With r²SCAN shifted to the HSE06 gap, we obtain for Ho2Ti2O5S2 (I4/mmm) an index of refraction at 589 nm for light polarized perpendicular to the c-axis of 2.49 and a RI at 589 nm (along c) of 2.56.